Relaxed structures from a DFT study of interstitial Be at the B core of the 90° Shockley partial in BAs (F-43m)

They can include metastable forms and reference structures, such as a clean host or a free molecule. Learned potentials proposed many of the starting structures, and made any amorphous part.

The defect in the dipole's cell (As288B288Be), relaxed in r2SCAN:
577
Lattice="16.5858 -16.6472 0.0114 18.557 16.6472 -0.0169 0 0 13.5337" pbc="T T T"
As 17.329 -14.205 0.035
B 19.236 -13.492 0.032
As 13.286 -11.453 0.021
As 19.15 -11.421 0.023
B 15.237 -10.743 0.024
B 21.065 -10.7 0.016
As 9.284 -8.691 0.015
As 15.205 -8.661 0.019
As 21.038 -8.647 0.012
B 17.162 -7.966 0.019
As 17.186 -5.89 0.019
As 22.985 -5.918 0.003
B 24.925 -5.269 0.011
B 7.271 -5.162 0.009
B 13.271 -5.185 0.015
B 19.148 -5.199 0.016
As 24.962 -3.227 0.009
As 30.633 -3.202 0.002
As 7.184 -3.059 0.01
As 13.361 -3.099 0.013
As 19.237 -3.126 0.018
B 26.89 -2.599 0.02
B 3.213 -2.427 0.032
B 15.373 -2.415 0.021
B 21.207 -2.443 0.009
As 32.328 -0.374 0.028
As 15.601 -0.342 0.038
B 30.355 0.289 0.029
B 17.587 0.353 0.029
As 17.804 2.426 0.02
As 29.988 2.362 0.021
As 6.471 2.509 0.014
As 12.045 2.553 0.019
B 19.796 3.115 0.019
B 31.933 3.116 0.018
B 13.996 3.165 0.011
As 14.07 5.227 0.005
As 19.896 5.193 0.013
B 27.844 5.832 0
B 16.018 5.902 0.008
B 21.881 5.871 0.012
As 16.049 7.966 0.006
As 21.91 7.961 0.009
B 12.194 8.635 -0.005
B 17.993 8.661 0.006
B 23.883 8.655 0.005
As 12.185 10.669 -0.006
As 17.973 10.733 0.006
As 23.862 10.757 0.003
B 14.1 11.388 -0.005
B 19.914 11.432 0.007
As 19.835 13.507 0.011
B 15.938 14.184 0.005
As 27.113 -0.588 0.122
As 2.992 -0.336 0.081
B 1.003 0.355 0.055
B 6.671 0.416 0.093
B 11.644 0.546 0.297
Be 10.497 -1.019 0.46
B 9.882 0.629 1.031
As 9.323 2.581 1.537
B 10.288 -5.181 1.645
B 7.357 5.974 1.647
As 14.41 -14.22 1.722
B 16.333 -13.502 1.724
As 16.237 -11.43 1.715
As 22.035 -11.388 1.7
B 12.258 -10.792 1.711
B 18.171 -10.729 1.713
As 12.241 -8.681 1.703
As 18.139 -8.657 1.709
As 23.93 -8.642 1.68
B 8.294 -7.974 1.707
B 14.214 -7.974 1.712
B 20.08 -7.957 1.706
B 25.871 -7.997 1.695
As 25.871 -5.966 1.699
As 14.238 -5.88 1.713
As 20.102 -5.892 1.706
As 8.286 -5.847 1.7
B 27.81 -5.341 1.703
B 16.22 -5.195 1.712
B 22.051 -5.21 1.699
As 27.811 -3.329 1.702
As 4.24 -3.104 1.724
As 10.319 -3.054 1.672
As 16.31 -3.115 1.72
As 22.13 -3.142 1.704
B 29.695 -2.568 1.708
B 24.085 -2.483 1.703
B 6.199 -2.355 1.745
B 18.3 -2.425 1.714
B 12.426 -2.348 1.698
As 29.446 -0.538 1.716
As 18.516 -0.353 1.724
As 24.286 -0.408 1.705
B 20.537 0.337 1.713
B 26.22 0.282 1.697
B 33.242 0.342 1.714
B 14.731 0.377 1.735
As 26.746 2.309 1.7
As 14.907 2.449 1.709
As 20.762 2.408 1.707
As 3.632 2.459 1.718
B 28.878 2.965 1.702
B 16.87 3.132 1.708
B 22.798 3.063 1.704
B 5.506 3.204 1.702
B 11.184 3.307 1.69
As 28.833 5.105 1.697
As 16.967 5.203 1.702
As 22.867 5.159 1.701
As 11.206 5.318 1.691
B 24.867 5.83 1.698
B 13.144 5.937 1.695
B 18.931 5.894 1.701
As 24.879 7.949 1.695
As 13.159 7.976 1.693
As 18.966 7.969 1.699
B 15.09 8.662 1.696
B 20.927 8.662 1.699
As 15.069 10.719 1.696
As 20.909 10.746 1.7
B 16.992 11.423 1.698
B 22.866 11.456 1.699
As 16.915 13.49 1.698
B 18.828 14.2 1.701
As 18.622 16.292 1.712
As 12.774 -0.272 1.805
B 3.955 0.381 1.785
As 6.017 -0.261 1.893
As 9.846 -0.244 3.095
B 9.38 -2.304 3.331
As 27.132 -0.586 3.264
B 8.336 3.284 3.268
As 8.329 5.308 3.314
As 17.328 -14.205 3.417
B 19.237 -13.488 3.418
As 13.286 -11.455 3.403
As 19.15 -11.421 3.405
B 15.237 -10.744 3.405
B 21.069 -10.712 3.398
As 9.282 -8.69 3.398
As 15.206 -8.663 3.402
As 21.041 -8.654 3.395
B 11.251 -7.966 3.389
B 17.163 -7.968 3.4
B 22.974 -7.965 3.379
As 17.187 -5.892 3.401
As 22.986 -5.919 3.389
As 11.266 -5.846 3.383
B 24.927 -5.269 3.389
B 13.258 -5.165 3.403
B 19.148 -5.199 3.398
B 7.309 -5.116 3.405
As 24.963 -3.225 3.396
As 30.635 -3.202 3.415
As 13.325 -3.07 3.43
As 19.239 -3.126 3.402
As 7.284 -2.979 3.408
B 26.893 -2.597 3.383
B 3.196 -2.431 3.411
B 15.352 -2.405 3.413
B 21.209 -2.443 3.401
As 21.442 -0.373 3.434
As 32.334 -0.373 3.403
As 2.964 -0.339 3.431
B 23.468 0.294 3.447
B 30.362 0.287 3.396
B 0.989 0.355 3.414
B 17.57 0.356 3.42
As 17.802 2.428 3.399
As 23.755 2.361 3.428
As 29.989 2.36 3.386
As 12.03 2.494 3.383
As 6.458 2.563 3.405
B 25.831 3.01 3.419
B 13.981 3.149 3.397
B 19.795 3.116 3.393
B 31.933 3.115 3.388
As 25.851 5.124 3.406
As 14.066 5.215 3.389
As 19.897 5.195 3.39
B 27.844 5.833 3.39
B 16.015 5.897 3.392
B 21.884 5.875 3.388
B 10.25 5.97 3.376
As 10.252 7.996 3.381
As 16.046 7.963 3.389
As 21.915 7.968 3.387
B 12.196 8.64 3.388
B 17.99 8.658 3.391
B 23.893 8.668 3.386
As 12.187 10.672 3.39
As 17.969 10.73 3.39
As 23.884 10.78 3.386
B 14.102 11.39 3.396
B 19.908 11.429 3.39
As 19.825 13.503 3.391
B 15.941 14.185 3.394
As 15.567 -0.333 3.454
B 11.794 0.41 3.452
B 6.917 0.57 3.707
B 8.55 0.575 4.43
As 9.186 2.532 4.939
B 27.529 0.291 5.038
B 7.366 5.958 5.033
As 14.396 -14.225 5.107
B 16.325 -13.508 5.107
As 16.232 -11.435 5.099
As 22.033 -11.383 5.096
B 12.281 -10.758 5.092
B 18.166 -10.734 5.097
As 12.253 -8.663 5.084
As 18.133 -8.664 5.093
As 23.935 -8.648 5.064
B 8.289 -7.977 5.091
B 14.22 -7.964 5.09
B 20.072 -7.969 5.087
B 25.872 -7.984 5.079
As 25.872 -5.954 5.083
As 8.288 -5.854 5.091
As 14.242 -5.878 5.091
As 20.089 -5.908 5.089
B 27.808 -5.301 5.087
B 16.221 -5.195 5.091
B 22.032 -5.236 5.085
B 10.271 -5.134 5.073
As 27.795 -3.27 5.083
As 22.093 -3.183 5.094
As 4.219 -3.124 5.093
As 16.311 -3.119 5.096
As 10.293 -3.015 5.068
B 24.033 -2.567 5.106
B 29.661 -2.498 5.099
B 6.151 -2.366 5.097
B 18.295 -2.425 5.09
B 12.337 -2.346 5.132
As 18.494 -0.35 5.096
As 29.507 -0.403 5.118
B 20.467 0.344 5.089
B 33.243 0.34 5.106
B 3.842 0.374 5.133
As 26.987 2.332 5.073
As 14.889 2.445 5.097
As 20.732 2.415 5.088
As 3.631 2.463 5.098
B 16.862 3.125 5.088
B 22.753 3.09 5.087
B 28.959 3.073 5.086
B 5.513 3.22 5.1
B 11.126 3.185 5.067
As 11.176 5.244 5.065
As 16.965 5.2 5.085
As 22.85 5.173 5.084
As 28.88 5.16 5.08
B 24.85 5.847 5.081
B 13.122 5.907 5.08
B 18.93 5.889 5.083
As 13.147 7.958 5.08
As 18.964 7.965 5.081
As 24.872 7.955 5.08
B 15.085 8.648 5.082
B 20.925 8.655 5.081
As 15.069 10.706 5.083
As 20.904 10.737 5.08
B 16.992 11.422 5.083
B 22.856 11.441 5.079
As 16.919 13.494 5.087
B 18.836 14.201 5.088
As 18.639 16.294 5.1
As 24.287 -0.553 5.22
As 5.791 -0.285 5.183
B 14.582 0.377 5.151
As 12.501 -0.258 5.254
As 8.669 -0.268 6.424
As 26.583 -0.592 6.604
B 9.128 -2.329 6.679
B 25.818 2.981 6.747
B 8.339 3.265 6.668
As 8.32 5.292 6.719
As 17.328 -14.207 6.802
B 19.235 -13.494 6.798
As 13.284 -11.452 6.789
As 19.149 -11.425 6.789
B 15.235 -10.743 6.791
B 21.062 -10.704 6.782
As 9.28 -8.694 6.783
As 15.203 -8.662 6.785
As 21.033 -8.655 6.779
B 11.253 -7.974 6.771
B 17.159 -7.968 6.785
B 22.966 -7.977 6.761
As 11.272 -5.865 6.756
As 17.179 -5.894 6.785
As 22.971 -5.938 6.772
B 24.912 -5.312 6.786
B 7.254 -5.174 6.781
B 13.263 -5.179 6.78
B 19.138 -5.204 6.782
As 24.926 -3.291 6.791
As 30.627 -3.192 6.786
As 7.185 -3.082 6.779
As 13.346 -3.092 6.784
As 19.219 -3.132 6.786
B 26.828 -2.597 6.751
B 3.213 -2.428 6.8
B 15.358 -2.415 6.783
B 21.179 -2.447 6.781
As 21.337 -0.371 6.786
As 32.319 -0.372 6.796
As 2.993 -0.337 6.847
As 15.575 -0.34 6.796
B 23.292 0.287 6.781
B 30.347 0.289 6.83
B 1.003 0.355 6.822
B 17.558 0.353 6.782
As 23.711 2.348 6.76
As 17.794 2.425 6.782
As 29.987 2.361 6.791
As 6.485 2.495 6.779
As 12.066 2.559 6.795
B 19.784 3.117 6.781
B 31.93 3.118 6.785
B 14.002 3.183 6.779
As 25.844 5.108 6.756
As 14.078 5.234 6.775
As 19.89 5.192 6.777
B 27.839 5.826 6.768
B 16.022 5.908 6.775
B 21.875 5.871 6.777
B 10.248 5.954 6.751
As 10.252 7.986 6.755
As 16.052 7.97 6.774
As 21.905 7.957 6.775
B 12.19 8.649 6.769
B 23.876 8.649 6.773
B 17.995 8.663 6.773
As 12.18 10.691 6.771
As 17.974 10.734 6.774
As 23.857 10.746 6.772
B 14.099 11.398 6.767
B 19.914 11.432 6.774
As 19.836 13.508 6.779
B 15.935 14.188 6.776
B 6.737 0.402 6.851
B 11.602 0.577 7.071
B 9.951 0.574 7.76
As 9.325 2.549 8.294
As 23.93 -8.646 8.446
B 10.278 -5.131 8.419
As 10.306 -3.013 8.362
B 7.358 5.972 8.411
As 14.407 -14.22 8.488
B 16.331 -13.503 8.489
As 16.235 -11.432 8.482
As 22.035 -11.392 8.463
B 12.254 -10.794 8.478
B 18.168 -10.731 8.479
As 12.237 -8.683 8.468
As 18.134 -8.661 8.475
B 8.29 -7.973 8.475
B 14.21 -7.976 8.477
B 20.073 -7.964 8.472
B 25.875 -8.005 8.462
As 25.874 -5.98 8.466
As 14.232 -5.883 8.476
As 20.09 -5.901 8.473
As 8.289 -5.846 8.465
B 27.79 -5.279 8.469
B 16.212 -5.198 8.478
B 22.036 -5.226 8.465
As 22.097 -3.16 8.471
As 27.782 -3.231 8.469
As 4.24 -3.105 8.492
As 16.297 -3.118 8.482
B 24.043 -2.506 8.47
B 29.683 -2.508 8.476
B 6.195 -2.363 8.502
B 12.387 -2.354 8.455
B 18.28 -2.427 8.479
As 29.366 -0.474 8.485
As 18.455 -0.351 8.488
As 24.144 -0.411 8.473
As 12.733 -0.284 8.537
B 20.43 0.34 8.48
B 26.145 0.252 8.462
B 33.239 0.342 8.48
B 3.961 0.379 8.546
B 14.696 0.369 8.5
As 26.736 2.275 8.466
As 14.902 2.444 8.473
As 20.73 2.408 8.473
As 3.634 2.457 8.482
B 28.874 2.96 8.469
B 16.864 3.129 8.475
B 22.769 3.074 8.471
B 5.508 3.202 8.458
B 11.175 3.314 8.452
As 28.827 5.099 8.463
As 16.966 5.201 8.468
As 22.854 5.161 8.467
As 11.205 5.317 8.458
B 24.86 5.818 8.465
B 13.142 5.943 8.462
B 18.929 5.893 8.469
As 24.877 7.943 8.461
As 13.159 7.981 8.461
As 18.965 7.969 8.466
B 15.09 8.666 8.463
B 20.925 8.662 8.466
As 15.069 10.722 8.463
As 20.908 10.745 8.467
B 16.993 11.425 8.465
B 22.863 11.455 8.465
As 16.916 13.493 8.466
B 18.829 14.201 8.468
As 18.619 16.292 8.477
As 6.024 -0.264 8.638
As 9.845 -0.236 9.788
B 8.337 3.289 10.009
B 22.966 -7.979 10.145
As 11.262 -5.847 10.133
B 24.912 -5.312 10.148
As 24.926 -3.289 10.149
B 9.394 -2.296 10.055
B 30.358 0.289 10.128
As 29.989 2.36 10.149
As 12.027 2.488 10.137
As 8.328 5.309 10.08
B 10.25 5.971 10.142
B 12.192 8.655 10.148
As 12.181 10.695 10.147
As 17.327 -14.205 10.182
B 19.235 -13.489 10.18
As 13.286 -11.455 10.169
As 19.147 -11.424 10.171
B 15.236 -10.745 10.171
B 21.066 -10.717 10.162
As 9.279 -8.694 10.163
As 15.205 -8.665 10.167
As 21.035 -8.661 10.161
B 11.249 -7.966 10.155
B 17.16 -7.97 10.167
As 17.182 -5.895 10.166
As 22.971 -5.939 10.154
B 13.256 -5.17 10.169
B 19.14 -5.203 10.165
B 7.308 -5.114 10.166
As 30.629 -3.191 10.165
As 13.324 -3.076 10.168
As 19.223 -3.132 10.167
As 7.293 -2.976 10.162
B 26.83 -2.598 10.185
B 3.196 -2.431 10.175
B 15.347 -2.41 10.179
B 21.181 -2.447 10.164
As 21.343 -0.37 10.167
As 32.327 -0.371 10.167
As 2.962 -0.339 10.19
As 15.554 -0.337 10.214
B 23.298 0.286 10.169
B 0.987 0.355 10.177
B 11.783 0.406 10.206
B 17.55 0.355 10.198
As 23.713 2.347 10.181
As 17.795 2.427 10.17
As 6.457 2.569 10.161
B 25.819 2.98 10.187
B 13.978 3.145 10.16
B 19.786 3.119 10.166
B 31.931 3.116 10.154
As 25.844 5.107 10.173
As 14.065 5.212 10.153
As 19.893 5.196 10.16
B 27.839 5.826 10.157
B 16.014 5.895 10.159
B 21.88 5.878 10.157
As 10.253 7.996 10.151
As 16.046 7.962 10.155
As 21.914 7.969 10.155
B 17.99 8.658 10.158
B 23.892 8.668 10.151
As 17.969 10.73 10.156
As 23.885 10.78 10.151
B 14.1 11.4 10.158
B 19.908 11.428 10.157
As 19.826 13.504 10.159
B 15.937 14.189 10.156
As 26.603 -0.591 10.311
B 6.906 0.574 10.45
B 8.553 0.588 11.119
As 24.297 -0.55 11.731
As 9.179 2.544 11.688
As 12.255 -8.666 11.847
As 23.935 -8.648 11.833
B 25.872 -7.984 11.848
B 10.278 -5.151 11.834
B 22.032 -5.235 11.846
As 22.094 -3.182 11.848
As 10.313 -3.031 11.781
B 24.034 -2.563 11.835
B 29.661 -2.498 11.85
B 6.155 -2.358 11.848
As 29.508 -0.403 11.837
B 11.119 3.178 11.819
As 11.176 5.243 11.831
As 28.88 5.159 11.846
B 24.85 5.847 11.847
B 13.121 5.905 11.84
B 7.365 5.958 11.797
As 13.146 7.957 11.838
As 18.965 7.965 11.85
As 24.874 7.956 11.843
B 15.084 8.647 11.845
B 20.926 8.656 11.849
As 15.068 10.705 11.843
As 20.904 10.738 11.847
B 16.991 11.421 11.848
B 22.858 11.443 11.843
As 16.918 13.494 11.848
As 14.396 -14.224 11.872
B 16.325 -13.508 11.873
As 16.232 -11.435 11.866
As 22.031 -11.381 11.862
B 12.281 -10.76 11.858
B 18.167 -10.734 11.864
As 18.133 -8.664 11.86
B 8.291 -7.977 11.856
B 14.221 -7.966 11.858
B 20.072 -7.969 11.854
As 25.871 -5.953 11.852
As 8.291 -5.852 11.851
As 14.244 -5.88 11.854
As 20.089 -5.908 11.855
B 27.808 -5.301 11.852
B 16.222 -5.196 11.859
As 27.794 -3.27 11.857
As 4.22 -3.123 11.859
As 16.313 -3.12 11.861
B 12.361 -2.366 11.883
B 18.297 -2.425 11.862
As 18.497 -0.351 11.873
As 5.774 -0.278 11.929
B 20.469 0.345 11.864
B 27.53 0.291 11.892
B 33.244 0.34 11.864
B 3.83 0.378 11.895
B 14.612 0.378 11.925
As 26.987 2.331 11.861
As 14.891 2.444 11.861
As 20.733 2.415 11.858
As 3.626 2.466 11.862
B 16.865 3.126 11.861
B 22.754 3.091 11.853
B 28.959 3.072 11.851
B 5.509 3.222 11.858
As 16.965 5.2 11.853
As 22.851 5.174 11.85
B 18.931 5.889 11.853
B 18.835 14.201 11.853
As 18.64 16.295 11.865
As 12.538 -0.278 11.974
As 8.582 -0.19 13.118
B 9.148 -2.329 13.4
B 8.333 3.261 13.426
B 11.258 -7.98 13.537
B 22.972 -7.964 13.528
As 11.284 -5.874 13.512
As 21.438 -0.373 13.52
B 23.462 0.293 13.499
As 23.754 2.36 13.513
B 25.83 3.009 13.514
As 25.851 5.124 13.523
As 8.317 5.295 13.487
B 10.247 5.952 13.518
As 10.25 7.986 13.523
